Simulation summary

Ruddlesden-Popper Sr4Ti3O10 with 2 K for Sr and 2 Ta for Ti in 2 formula units, lowest arrangement found, stress-free, space group C2, the ideal Ruddlesden-Popper cell's axes a ≤ b / r²SCAN+rVV10 (remark: not checked against measurements; the Ruddlesden-Popper cell can't hold tilts that may lower it; the cell is polar, so this may be a frozen ferroelectric's response; includes local shifts around the defects) / ionic polarization from formal charges: 6.1 μC/cm²
perovskite-phase BaZrO3 with 2 indium substituted for zirconium and 1 oxygen vacancy for every 8 formula units, lowest-energy arrangement found, fully relaxed cell, space group Pmm2, pseudocubic a ≤ b ≤ c / LDA (remark: not checked against measurements; the cell is polar, so this may be a frozen ferroelectric's response; includes local shifts around the defects) / ionic polarization from formal charges: 2.4 μC/cm²
anatase-phase TiO2 with 1 Ti replaced by P and 1 O replaced by N in a cell of 16 formula units, space group P1, fully optimized lattice, most stable atomic arrangement found, axes referred to ideal anatase with a ≤ b / PBEsol (remark: not checked against measurements; the cell is polar, so this may be a frozen ferroelectric's response; includes local shifts around the defects) / ionic polarization from formal charges: 10.2 μC/cm²
perovskite-phase SrTiO3 with Pb occupying 4 of the Sr sites in 8 formula units, single SQS realization in space group P42mc, no external stress, a ≤ b ≤ c in the pseudocubic frame / r²SCAN+rVV10 (remark: not checked against measurements; the cell is polar, so this may be a frozen ferroelectric's response; omits the quantum motion that keeps real SrTiO3 non-polar; includes local shifts around the defects) / ionic polarization from formal charges: 35.9 μC/cm²
perovskite BaTiO3 with 1 Ba replaced by Nd and 1 Ti by Al in a supercell of 8 formula units, single SQS realization in space group R3m, no external stress, a ≤ b ≤ c in the pseudocubic frame / r²SCAN+rVV10 (remark: not checked against measurements; the cell is polar, so this may be a frozen ferroelectric's response; includes local shifts around the defects) / ionic polarization from formal charges: 15.6 μC/cm²
rutile TiO2 with 2 Y for Ti and 1 O vacancy in 8 formula units, lowest arrangement found, (110) film clamped to the lattice of SnO2, space group Imm2, the ideal rutile cell's axes a ≤ b / r²SCAN+rVV10 (remark: not checked against measurements; for one orientation of the dopants; the film keeps a shear from its dopants' order; undoped rutile TiO2 comes out much too soft; includes local shifts around the defects) / ionic polarization from formal charges: 11.4 μC/cm²
perovskite BaZrO3 with 2 Nd for Ba and 1 Ba vacancy in 8 formula units, lowest arrangement found, stress-free, space group Pmm2, pseudocubic axes a ≤ b ≤ c / LDA (remark: not checked against measurements; the cell is polar, so this may be a frozen ferroelectric's response; includes local shifts around the defects) / ionic polarization from formal charges: 16.3 μC/cm²
Ruddlesden-Popper Sr4Ti3O10 with 1 Pb for Sr in 2 formula units, stress-free, space group P1, the ideal Ruddlesden-Popper cell's axes a ≤ b / PBEsol (remark: not checked against measurements; the cell is polar, so this may be a frozen ferroelectric's response; includes local shifts around the defects) / ionic polarization from formal charges: 6.1 μC/cm²
rs-MgO (16-f.u. supercell, 4 Mg replaced with Be), single special quasirandom structure, (111) film coherently strained to NbN, SG P1, pseudocubic a ≤ b ≤ c / LDA (remark: not checked against measurements; the rock-salt cell is probably only metastable; the rock-salt cell is far from its ideal form; for one orientation of the dopants; the film keeps a shear from its dopants' order; includes local shifts around the defects) / ionic polarization from formal charges: 26.8 μC/cm²
perovskite CaTiO3 with 2 Ca replaced by Bi and 2 Ti by Sc in a supercell of 8 formula units, single SQS, zero stress, space group P1, pseudocubic axes with a ≤ b ≤ c / PBEsol (remark: not checked against measurements; the perovskite cell's tilts and polarity may come from its cation order; the cell is polar, so this may be a frozen ferroelectric's response; includes local shifts around the defects) / ionic polarization from formal charges: 15.9 μC/cm²
perovskite-phase SrTiO3 with Ba occupying 4 of the Sr sites in 8 formula units, one quasi-random cell, (110) film at 0% biaxial strain, space group Cc, pseudocubic axes a ≤ b / LDA (remark: not checked against measurements; for one orientation of the dopants; the cell is polar, so this may be a frozen ferroelectric's response; omits the quantum motion that keeps real SrTiO3 non-polar; includes local shifts around the defects) / ionic polarization from formal charges: 12.6 μC/cm²
perovskite-type CaTiO3 co-doped on the Ca sublattice with 1 La and 1 Na per 8 formula units, lowest-energy configuration found, zero stress, space group Pm, pseudocubic axes with a ≤ b ≤ c / r²SCAN+rVV10 (remark: not checked against measurements; the perovskite cell's tilts and polarity may come from its cation order; the cell is polar, so this may be a frozen ferroelectric's response; includes local shifts around the defects) / ionic polarization from formal charges: 11.9 μC/cm²